Simulation summary

gas-phase dissociative ionization e⁻ + HfMe(OMe) → Hf(OMe) + CH3⁺ + 2 e⁻ | ωB97M-V//ωB97X-D3(BJ) (remark: not checked against measurements) | thermochemical onset at 0 K 12.67 eV
the gas-phase dissociative electron attachment e⁻ + Sb(vinyl)2 → Sb(vinyl)⁻ + C2H3 | ωB97M-V//ωB97X-D3(BJ) (remark: not checked against measurements) | thermochemical onset at 0 K 1.55 eV
dissociation of an isolated SnCl₃Br molecule into SnCl₃ and Br⁻ upon capture of a free electron | r²SCAN-D4//ωB97X-D3(BJ) (remark: not checked against measurements) | thermochemical onset at 0 K -0.36 eV
dissociative electron ionisation of an isolated Ni(O)H molecule giving neutral NiO, H⁺ and 2 outgoing electrons | PBE0-D3(BJ)//ωB97X-D3(BJ) (remark: not checked against measurements; a ground state's spin is unsure) | thermochemical onset at 0 K 15.73 eV
gas-phase dissociative ionization e⁻ + La(iPrCp)2 → La(iPrCp) + iPrCp⁺ (rearranged) + 2 e⁻ | PBE0-D3(BJ)//ωB97X-D3(BJ) (remark: not checked against measurements; a ground state's spin is unsure) | thermochemical onset at 0 K 11.17 eV
the gas-phase dissociative ionization e⁻ + HfF4(CO) → HfF4⁺ + CO + 2 e⁻ | B2GP-PLYP-D3(BJ)//ωB97X-D3(BJ) (remark: not checked against measurements) | thermochemical onset at 0 K 14.60 eV
AsCl(NCO)⁺ formation from gas-phase AsCl₂(NCO) (e⁻ + AsCl₂(NCO) → AsCl(NCO)⁺ + Cl + 2e⁻) | r²SCAN-D4//ωB97X-D3(BJ) (remark: not checked against measurements) | thermochemical onset at 0 K 11.55 eV
dipolar dissociation (DD) channel e⁻ + BF(NH₃) → F⁻ + [B(NH₃)]⁺ + e⁻ (gas phase) | B2GP-PLYP-D3(BJ)//ωB97X-D3(BJ) (remark: not checked against measurements) | thermochemical onset at 0 K 9.80 eV
gas-phase ion-pair formation e⁻ + GeH3(OtBu) → GeH3⁻ + OtBu⁺ (rearranged) + e⁻ | r²SCAN-D4//ωB97X-D3(BJ) (remark: not checked against measurements) | thermochemical onset at 0 K 7.83 eV
gas-phase ion-pair formation e⁻ + V(OMe)3 → V(OMe)2⁺ + OCH3⁻ + e⁻ | r²SCAN-D4//ωB97X-D3(BJ) (remark: not checked against measurements) | thermochemical onset at 0 K 9.19 eV
gas-phase DI process e⁻ + Si(SiH₃)F₂ → 2e⁻ + SiF₂⁺ + SiH₃ | ωB97M-V//ωB97X-D3(BJ) (remark: not checked against measurements) | thermochemical onset at 0 K 11.84 eV
dissociation of an isolated CCl₂Br₂ molecule into CClBr₂ and Cl⁻ upon capture of a free electron | CCSD(T)//ωB97X-D3(BJ) (remark: not checked against measurements) | thermochemical onset at 0 K -0.63 eV
gas-phase ion-pair formation e⁻ + SiF3(Me-amd) → SiF3⁻ + Me-amd⁺ (rearranged) + e⁻, Me-amd: N,N'-dimethylacetamidinato | PBE0-D3(BJ)//ωB97X-D3(BJ) (remark: not checked against measurements) | thermochemical onset at 0 K 10.48 eV
gas-phase dissociative ionization e⁻ + Si(nPr)(OMe)2 → Si(nPr)(OMe) + OCH3⁺ (rearranged) + 2 e⁻ | PBE0-D3(BJ)//ωB97X-D3(BJ) (remark: not checked against measurements) | thermochemical onset at 0 K 10.69 eV
gas-phase dissociative electron attachment e⁻ + HfF2(NMe2) → HfF(NMe2) + F⁻ | CCSD(T)//ωB97X-D3(BJ) (remark: not checked against measurements) | thermochemical onset at 0 K 3.28 eV
the gas-phase dissociative ionization e⁻ + WO2(NH2) → WO(NH2)⁺ + O + 2 e⁻ | PBE0-D3(BJ)//ωB97X-D3(BJ) (remark: not checked against measurements; a ground state's spin is unsure) | thermochemical onset at 0 K 14.99 eV
gas-phase dissociative ionization e⁻ + SnF4(NMe3) → SnF3(NMe3)⁺ + F + 2 e⁻ | PBE0-D3(BJ)//ωB97X-D3(BJ) (remark: not checked against measurements) | thermochemical onset at 0 K 11.83 eV
gas-phase dissociative electron attachment e⁻ + Zr(NMe2)2(OH) → Zr(NMe2)(OH) + NMe2⁻ | PBE0-D3(BJ)//ωB97X-D3(BJ) (remark: not checked against measurements; a ground state's spin is unsure) | thermochemical onset at 0 K 3.51 eV
electron-induced ion-pair dissociation of gaseous Rh(CO)(PH₃) into CO⁺ and Rh(PH₃)⁻ | r²SCAN-D4//ωB97X-D3(BJ) (remark: not checked against measurements; a ground state's spin is unsure) | thermochemical onset at 0 K 15.35 eV
gas-phase dissociative ionization e⁻ + TiCp(NMe2)3 → TiCp(NMe2)2 + NMe2⁺ + 2 e⁻ | PBE0-D3(BJ)//ωB97X-D3(BJ) (remark: not checked against measurements; a ground state's spin is unsure; the ion is taken intact, though it has a lower isomer) | thermochemical onset at 0 K 11.31 eV
gas-phase dissociative ionization e⁻ + SiMe2F2 → SiMe2F⁺ + F + 2 e⁻ | PBE0-D3(BJ)//ωB97X-D3(BJ) (remark: not checked against measurements) | thermochemical onset at 0 K 13.55 eV
gas-phase dissociative ionization e⁻ + Fe(iPr-amd) → Fe⁺ + iPr-amd + 2 e⁻, iPr-amd: N,N'-diisopropylacetamidinato | B2GP-PLYP-D3(BJ)//ωB97X-D3(BJ) (remark: not checked against measurements; a ground state's spin is unsure) | thermochemical onset at 0 K 10.70 eV
PF₃⁺ + Rh(CO) + 2e⁻ fragmentation channel of gas-phase Rh(CO)(PF₃) under electron impact | r²SCAN-D4//ωB97X-D3(BJ) (remark: not checked against measurements) | thermochemical onset at 0 K 12.85 eV
the gas-phase dissociative ionization e⁻ + AlHMeCl → AlHMe + Cl⁺ + 2 e⁻ | ωB97M-V//ωB97X-D3(BJ) (remark: not checked against measurements) | thermochemical onset at 0 K 18.29 eV